Calculated properties

r²SCAN gives the Ca-La-Mg compound Ca2La3Mg2 (No. 65) a mean Bader charge on calcium atoms of 0.89 e, a mean Bader charge on lanthanum atoms of 0.19 e and a mean Bader charge on magnesium atoms of -1.18 e.

r2SCAN+rVV10 gives BaCa2LaTe4 (P2/m) an interband part of Im ε(ω) at a photon energy of 3 eV of 4.3 and an interband part of Im ε(ω) at a photon energy of 5 eV of 7.6.

r²SCAN predicts that the Sc-Ti-Pd compound ScTiPd4 (No. 63) has an E_form of -0.7 eV per atom.

r²SCAN gives the calcium lanthanum germanide Ca2La3Ge3 (No. 193) a second-order elastic constant C11 of 108 GPa, a second-order elastic constant C12 of 41.2 GPa, a second-order elastic constant C13 of 20.6 GPa, a second-order elastic constant C33 of 84.8 GPa and a second-order elastic constant C44 of 28.9 GPa.

r²SCAN predicts that the Mg-Zn-Ga compound Mg8Zn3Ga2 (No. 65) has a CIE 1976 lightness of 86, a redness (a*) of -2, a CIELAB b* (+ yellow, − blue) of -2 and a CIELAB chroma of 3.

r2SCAN+U predicts that the calcium molybdenum fluoride CaMoF6 (No. 12) has an avg. spin mag. moment per Mo (own + induced) of 2 μB.

r²SCAN predicts that the La-Ir-Ag compound La6IrAg5 (No. 65) has an interband part of Im ε(ω) at a photon energy of 3 eV of 8.5 and an interband part of Im ε(ω) at a photon energy of 5 eV of 6.2.

r2SCAN+U gives Cu2NiV3(PO4)6 (No. 1) an E_above_hull of 52 meV atom⁻¹ and a volumetric mass density of 3.56 g cm⁻³.

r²SCAN predicts that the Ca-Ir-Ga compound Ca2Ir2Ga3 (No. 12) has a shear modulus of elasticity of 41.7 GPa, a Young's modulus of 108 GPa, a Poisson's ratio of 0.29, a volumetric mass density of 8.18 g cm⁻³, an incompressibility K of 81.2 GPa and a universal anisotropy index A^U of 1.6.

r²SCAN predicts that the titanium tin carbide Ti6Sn2C (No. 164) has a total magnetic moment per atom of 0.0 μB per atom.

r²SCAN predicts that the Ti-Rh-Ga compound Ti4RhGa3 (No. 123) has an ωp of 3.64 eV, a root mean square (RMS) electron velocity on the Fermi surface of 3.14 ×10⁵ m/s, an electrical resistivity times electron MFP of 12.3 ×10⁻¹⁶ Ω m², a smallest principal plasma frequency of 3.33 eV, an ωp,max of 3.78 eV and a ρλ product along the best axis of 11.1 ×10⁻¹⁶ Ω m².

r²SCAN gives Mg3Pd12Cu (P4/mmm) a NN Pd–Cu separation of 2.71 Å, a NN Pd–Pd separation of 2.71 Å and a NN Mg–Pd separation of 2.76 Å.

r²SCAN predicts that Sr3MgAl (Cmcm) has a cell volume per atom of 38 Å^3/atom.

r²SCAN predicts that the Mg-Ta-Ir-Zn compound MgTaIrZn (No. 216) has an E_form of -0.4 eV per atom.

r2SCAN+rVV10 shifted to the HSE06 gap predicts that the radium uranium selenide Ra3USe7 (No. 44) has a refractive index n (λ → ∞) of 2.41, an ε∞ of 5.81, a 589 nm refractive index of 2.73, a zero-frequency electronic birefringence Δn(0) of 0.120, a birefringence value (Δn) at λ = 589 nm of 0.416 and an E_onset (direct absorption, α = 1/μm) of 1.97 eV.

r²SCAN predicts that the tantalum niobium molybdenum boride TaNbMo2B4 (No. 38) has a mean Bader charge on tantalum atoms of 1.32 e, a mean Bader charge on niobium atoms of 1.25 e, a mean Bader charge on molybdenum atoms of 0.56 e and a mean Bader charge on boron atoms of -0.93 e.